DFT results

With SevenNet-0+D3(BJ) (machine-learned potential), we obtain for Zn₅HgS₄Se₂ in Cm (+1.5% biaxial strain parallel to (001)) a strain energy E_s of 3.477 meV per atom and an average in-plane stress (σ_xx + σ_yy)/2 (tensile > 0) of 1.697 GPa.
Calculations on Ga₂Zn₂Au in Ccc2 (-1.5% equibiaxial strain in (010), other strain components zero) with GGA-PBE yield a strain energy E_s of 4.739 meV per atom.
Calculations on Sr2TiNbO6 in P4/mmm (+0.8% uniaxial strain along [110]) with PET-MAD-S 1.6 (machine-learned potential) yield a strain energy E_s of 0.610 meV per atom and a uniaxial stress (+ tensile, − compressive) of 1.928 GPa.
Calculations on wurtzite InSb in P63mc (+1% biaxial strain in the (0001) plane) with GGA-PBEsol yield a strain energy E_s of 1.521 meV per atom and an average in-plane stress (σ_xx + σ_yy)/2 (tensile > 0) of 0.860 GPa.
Calculations on CoPdSe₂ in R3̄m (-1.2% biaxial strain parallel to (0001)) with PET-OMat-S (machine-learned potential) yield a strain energy E_s of 1.594 meV per atom and an average in-plane stress (σ_xx + σ_yy)/2 (tensile > 0) of -1.207 GPa.
With rigid-ion Morse (force field), we obtain for ordered Zr₀.₅Ti₀.₅O₂ in I4̄m2 (-0.8% biaxial strain parallel to (001)) a strain energy E_s of 2.073 meV per atom and an average in-plane stress (σ_xx + σ_yy)/2 (tensile > 0) of -3.268 GPa.
With GFN1-xTB (tight binding), we obtain for Zr₃HfS₂Se₆ in Pm (uniaxial strain ∥ [010]: +1.5%) (remark: doubtful: it relaxed to a cell whose proportions differ from the given one's by over 8%) a strain energy E_s of 1.146 meV per atom and a uniaxial stress (+ tensile, − compressive) of 1.002 GPa.
With MACE-MPA-0 (machine-learned potential), we obtain for MnGeS2 in C2/m (-1% biaxial strain in the (001) plane) a strain energy E_s of 0.823 meV per atom and an average in-plane stress (σ_xx + σ_yy)/2 (tensile > 0) of -0.701 GPa.